First-principles data

[DFT-PBEsol] CMo2 (P-3m1): density of states within about 0.2 eV of the Fermi energy = 0.472 states/eV per atom, average vF = 6.393 10⁵ m/s
[DFT-PBEsol] HfTiZnIn (P4mm) (remark: without LO-TO splitting): maximum zone-center phonon frequency (no LO-TO splitting) = 229 1/cm